Simulation summary

With PET-MAD-S 1.6+D3(BJ) (machine-learned potential), we obtain for NaGaSTe (R3m) a heat of formation of -0.87 eV/atom.
With DFT-PBE, we obtain for ZrMoN2 (R-3m) a heat of formation of -0.94 eV/atom.
With PET-OMat-S (machine-learned potential), we obtain for TiNiGeSi (Pmn2_1) a heat of formation of -0.40 eV/atom.
With DFT-r2SCAN, we obtain for C54 TiGe2 a heat of formation of -0.40 eV/atom.